Simulation summary

According to r²SCAN, Mn₇NaO₇F [#156] (remark: not the ground state) has a total magnetic moment per atom of 2.19 μB per atom.